Calculated properties

Q: What does r²SCAN+rVV10 give for EtOH adsorbed on fluorinated wurtzite ZnO(0001), with 5.6 bridging F per nm² (undissociated, 0.92 molecules/nm²) (remark: the slab has an unscreened polarization field; a bond of the surface opens)?
A: The shortest bond from adsorbate O to surface Zn is 2.00 Å, the shortest hydrogen bond (O-H···F, from the adsorbate's H to the acceptor) is 1.44 Å, the largest change in O-H bond length on adsorption is 0.066 Å and the largest change in C-O bond length on adsorption is 0.013 Å.